rev-vdW-DF2 run on H2O adsorbed on Ir(111) precovered with 13.6 F per nm², 1.03 nm² cell finished: shortest O-Ir distance (adsorbate O, surface Ir) = 2.08 Å, O-H bond length of the adsorbed species = 1.00 Å